Calculated properties

silicon (100) surface in the 2×1 reconstruction with one fluorine atom at each end of every dimer, etch step (*Si)2(*SiF)SiF + HF(g) → (*Si)2SiF2 + *SiHF (HF breaking the Si-Si dimer bond; doped with As; As in place of a subsurface Si, two bonds from the site), 1.18 nm² surface cell by HSE06-D3(BJ)//r2SCAN+rVV10 (remark: a state is metallic, and so sensitive to the k-mesh; for very heavy doping, and the dopant's effect is uncertain by about 0.1 eV; its electronic state is in doubt; its k-points omit Γ, so the gap may be too wide) => calculated thin-slab band gap including surface states with the products adsorbed 0.00 eV
a-Si<sub>3</sub>N<sub>4</sub> (NH<sub>2</sub> areal density = 4.3 nm⁻², NH areal density = 4.3 nm⁻²), etch step (*N)2SiF2 + HF(g) → (*N)SiF3 + *NH (HF breaking the Si-N back bond, with a neighbouring group of the surface as the proton's relay; once the site has reacted with 1 HF), Si center, neighbors before reaction F (1.59 Å), F (1.60 Å), N (1.72 Å) and N (1.73 Å), scission of the 1.73 Å bond, 1.16 nm² cell by r2SCAN+rVV10 (remark: one patch of a glass that a learned potential made; one site of one small amorphous model; the surface is metastable, as it has a lower form) => calculated energy gap E<sub>g</sub> of the thin slab with its surface states prior to the reaction 3.91 eV
SiO<sub>2</sub>(101) (α-cristobalite, 4.9 Cl/nm²), etch step (*O)3SiCl + HF(g) + HF(g) → (*O)3SiF + HCl(g) + HF(g) (HF replacing Cl, with a second HF as the proton's relay), 1.63 nm² surface cell by HSE06-D3(BJ)//r2SCAN+rVV10 => calculated energy gap E<sub>g</sub> of the thin slab with its surface states prior to the reaction 7.76 eV, energy of the highest occupied state of the initial slab, referenced to vacuum -9.28 eV, position of the slab's lowest empty level prior to reaction, with the vacuum level set to zero -1.51 eV, calculated thin-slab band gap including surface states at the transition state 7.53 eV, calculated post-step slab gap (thin slab, incl. surface states, free of gaseous products) 7.75 eV, position of the slab's highest occupied electronic level after the step and loss of any gaseous product (vacuum level set to zero) -9.32 eV
germanium (100) surface in the 2×1 reconstruction with one bromine atom at each end of every dimer, etch step (*Ge)2GeBr2 → the surface without it + GeBr2(g) (GeBr2 leaving; once the site has reacted with 1 Br2), 1.28 nm² surface cell by HSE06-D3(BJ)//r2SCAN+rVV10 (remark: includes the strain of a crowded layer; its k-points omit Γ, so the gap may be too wide) => calculated energy gap E<sub>g</sub> of the thin slab with its surface states prior to the reaction 1.42 eV, energy of the highest occupied state of the initial slab, referenced to vacuum -6.19 eV, position of the slab's lowest empty level prior to reaction, with the vacuum level set to zero -4.78 eV, calculated post-step slab gap (thin slab, incl. surface states, free of gaseous products) 0.70 eV, position of the slab's highest occupied electronic level after the step and loss of any gaseous product (vacuum level set to zero) -6.39 eV, lowest unoccupied energy level of the slab relative to vacuum after the reaction step and removal of any gaseous product -5.69 eV